Simulation summary

PBE0-D3(BJ)/SMD//B3LYP-D4 gives the aqueous cleavage of the Si-O bond of Si(GeH3)3-OH (a cluster model of SiGe) by acid hydrolysis with H3O⁺ (3 further explicit waters, etchant at 1 mol/L, associative path) (remark: this method missed its lab check; in ωB97M-V/SMD it lies below a neighboring minimum, so is no barrier from that side; probably too high, as the hydronium must stay beside the bond) a Gibbs energy of the first transition state relative to the separated reactants (Si-O forms and H transfer, 25 °C) of 61.9 kJ/mol and a Gibbs energy of the second transition state relative to the separated reactants (Si-O breaks and H transfer, 25 °C) of 63.9 kJ/mol.
ωB97M-V/SMD//B3LYP-D4 gives H3O⁺-assisted cleavage of the In–O bond by HF in water for the In(OH)2(H2O)-OIn(OH)2(H2O) cluster model of In2O3 (3 more waters included explicitly, 1 mol dm⁻³ etchant with its components already associated, metal first takes up the new ligand) (remark: this method missed its lab check; includes the metal's uptake of water; the metal may hold too few waters; forms with a further bridge, which can be much lower, were left out) a Gibbs energy of the first transition state relative to the separated reactants (In-F forms, 25 °C) of -111.3 kJ/mol, a Gibbs energy of the second transition state relative to the separated reactants (2 H transfers, 25 °C) of -102.8 kJ/mol, a Gibbs energy of the second intermediate relative to the separated reactants (with the bond whole and a new group other than water on the metal, 25 °C) of -110.3 kJ/mol, a Gibbs energy of the third transition state relative to the separated reactants (In-O breaks, 25 °C) of -107.8 kJ/mol and a Gibbs energy of the product complex relative to the separated reactants (25 °C) of -127.0 kJ/mol.